formula; system; functional; remark; binding energy relative to interstitial H at a depth of 8.5 Å in the Si (positive if bound) with the Fermi level at Si midgap [eV]; binding energy relative to interstitial H at a depth of 8.5 Å in the Si (positive if bound) with the Fermi level at the Si conduction band minimum [eV]
H-decorated N_Si near the (001) Si–Si3N4 interface; 4.3 Å into the Si from interface 1; DFT-HSE06; "one site in one model; the passivant doesn't stay bonded at the defect; not checked against measurements"; 1.46; 1.82